HISS+SOC predicts that BiSb3STe5 in Pm (-1.2% uniaxial strain along [001]) (remark: doubtful: the gap is so narrow that the bands may be crossed or inverted) has a theoretical band gap of 0.13 eV.